First-principles data

Crystal, Method, Result
cubic FeRh(100) covered by body-centered tetragonal In(110), r2SCAN+rVV10, work of separation 3.41 J/m²; shortest distance across 2.68 Å; contact potential -0.268 eV
cubic BaS(100) covered by cubic Li2Te(110), r2SCAN+rVV10, work of separation 0.548 J/m²; shortest distance across 2.53 Å; interface dipole 1.56 eV